Simulation summary

A gallium dopant on an aluminum site (GaAl) in α-alumina (R-3c, #167) (net spin 1 μB at charge +1 and 0 μB at charge 0) was studied in DD-r²SCAN + one-dimensional multiphonon theory with HSE06 coupling (remark: from an extrapolated curve; such values missed their lab check badly, and real capture can be far faster), where its direct multiphonon capture cross-section at 300 K (hole capture at charge 0) equals 8.7e-15 cm².
Within r²SCAN + one-dimensional multiphonon theory with HSE06 coupling, interstitial C in 4H-SiC (P63mc) (net spin 2 μB at charge 0 and 1 μB at charge -1, in a metastable form at charge 0) (remark: other routes probably dominate; such values missed their lab check badly, and real capture can be far faster) is found to have a direct multiphonon capture cross-section at 300 K (hole capture at charge -1) of 4.7e-19 cm².
Within r²SCAN + one-dimensional multiphonon theory with HSE06 coupling, the hydrogen interstitial adjacent to a substitutional palladium impurity (H<sub>i</sub>–Pd<sub>Si</sub>) in c-silicon (net spin 0 μB at charge +1 and 1 μB at charge 0) (remark: the carrier changes its orbital on the way; such values missed their lab check badly, and real capture can be far faster) is found to have a direct multiphonon capture cross-section at 300 K (hole capture at charge 0) of 1.2e-15 cm².
Within r²SCAN + one-dimensional multiphonon theory with HSE06 coupling, a rhenium dopant on a silicon site (ReSi) in β-silicon nitride (net spin 2 μB at charge +1 and 1 μB at charge 0) (remark: other routes probably dominate; such values missed their lab check badly, and real capture can be far faster) is found to have a direct multiphonon capture cross-section at 300 K (hole capture at charge 0) of 2.3e-19 cm².
Within r²SCAN + one-dimensional multiphonon theory with HSE06 coupling, an aluminum dopant on a hafnium site (AlHf) in baddeleyite-type hafnium oxide (net spin 2 μB at charge +1 and 1 μB at charge 0) (remark: the same atoms are lower as another defect; one charge would lose its carrier to a band; the host also self-traps holes; from an extrapolated curve; near or past the s-wave limit, so it only shows fast capture; such values missed their lab check badly, and real capture can be far faster) is found to have a direct multiphonon capture cross-section at 300 K (hole capture at charge 0) of 1.1e-17 cm².
Within r²SCAN + one-dimensional multiphonon theory with HSE06 coupling, interstitial C in β-Ga2O3 (C2/m) (net spin 0 μB at charge +2 and 1 μB at charge +1) (remark: one charge is never the lowest (negative U); from an extrapolated curve; other routes probably dominate; such values missed their lab check badly, and real capture can be far faster) is found to have a direct multiphonon capture cross-section at 300 K (electron capture at charge +2) of 6.8e-18 cm².
Within DD-r²SCAN + one-dimensional multiphonon theory with HSE06 coupling, the molybdenum interstitial (Mo<sub>i</sub>) in wurtzite gallium nitride (net spin 0 μB at charge +4 and 1 μB at charge +3, in a metastable form at charge +3) (remark: a lower electronic state was found; from an extrapolated curve; other routes probably dominate; such values missed their lab check badly, and real capture can be far faster) is found to have a direct multiphonon capture cross-section at 300 K (electron capture at charge +4) of 1e-20 cm².
Within HSE06 + one-dimensional multiphonon theory, Mn on Ga's site in InGaZnO4 (P2/m) (with its cations ordered, net spin 3 μB at charge +1 and 4 μB at charge 0) (remark: other routes probably dominate; such values missed their lab check badly, and real capture can be far faster) is found to have a direct multiphonon capture cross-section at 300 K (electron capture at charge +1) of 3e-16 cm², a direct multiphonon capture cross-section at 150 K (electron capture at charge +1) of 3.3e-16 cm², a direct multiphonon capture cross-section at 450 K (electron capture at charge +1) of 2.9e-16 cm², a direct multiphonon capture coefficient at 300 K (electron capture at charge +1) of 7e-09 cm³/s, an activation energy of the capture cross-section near 300 K (electron capture at charge +1) of 0.00 eV and a direct multiphonon capture cross-section at 300 K (hole capture at charge 0) of 1.7e-17 cm².
A silver dopant on a titanium site (AgTi) in rutile titanium dioxide (net spin 0 μB at charge +1 and 1 μB at charge 0) was studied in HISS + one-dimensional multiphonon theory with HSE06 coupling (remark: the same atoms are lower as another defect; depends on the cell's size; the host also self-traps holes; other routes probably dominate; such values missed their lab check badly, and real capture can be far faster), where its direct multiphonon capture cross-section at 300 K (hole capture at charge 0) equals 2.7e-18 cm².
Within HISS + one-dimensional multiphonon theory with HSE06 coupling, a zirconium dopant on a lanthanum site (ZrLa) in hexagonal lanthanum oxide (net spin 1 μB at charge 0 and 0 μB at charge -1) (remark: such values missed their lab check badly, and real capture can be far faster) is found to have a direct multiphonon capture cross-section at 300 K (electron capture at charge 0) of 7.4e-15 cm².
Within HISS + one-dimensional multiphonon theory with HSE06 coupling, Zn on Al's site in wurtzite AlN (P63mc) (net spin 2 μB at charge +1 and 1 μB at charge 0) (remark: such values missed their lab check badly, and real capture can be far faster) is found to have a direct multiphonon capture cross-section at 300 K (hole capture at charge 0) of 3.2e-16 cm².
The zinc interstitial (Zn<sub>i</sub>) in diamond-cubic germanium (Fd-3m, #227) (net spin 0 μB at charge +2 and 1 μB at charge +1) was studied in DD-r²SCAN + one-dimensional multiphonon theory with HSE06 coupling (remark: other routes probably dominate; such values missed their lab check badly, and real capture can be far faster), where its direct multiphonon capture cross-section at 300 K (hole capture at charge +1) equals 7.6e-21 cm².
An oxygen-site vacancy (VO) in disilicon dinitride oxide (Cmc2<sub>1</sub>, #36) (net spin 1 μB at charge -1 and 0 μB at charge -2) was studied in DD-r²SCAN + one-dimensional multiphonon theory with HSE06 coupling (remark: a lower electronic state was found; depends on where the coupling is taken; such values missed their lab check badly, and real capture can be far faster), where its direct multiphonon capture cross-section at 300 K (electron capture at charge -1) equals 1.4e-20 cm².
A native oxygen interstitial adjacent to the hydrogen interstitial (O<sub>i</sub>–H<sub>i</sub>) in alpha-quartz silica (P3<sub>2</sub>21, #154) (net spin 1 μB at charge 0 and 0 μB at charge -1, in a metastable form at charge -1) was studied in r²SCAN + one-dimensional multiphonon theory with HSE06 coupling (remark: from an extrapolated curve; other routes probably dominate; near or past the s-wave limit, so it only shows fast capture; depends on where the coupling is taken; such values missed their lab check badly, and real capture can be far faster), where its direct multiphonon capture cross-section at 300 K (hole capture at charge -1) equals 3.8e-14 cm².
A silicon dopant on a zirconium site (SiZr) in monoclinic zirconia (net spin 1 μB at charge +1 and 0 μB at charge 0, in a metastable form at charge +1) was studied in HISS + one-dimensional multiphonon theory with HSE06 coupling (remark: the host also self-traps holes; near or past the s-wave limit, so it only shows fast capture; such values missed their lab check badly, and real capture can be far faster), where its direct multiphonon capture cross-section at 300 K (hole capture at charge 0) equals 2.6e-14 cm².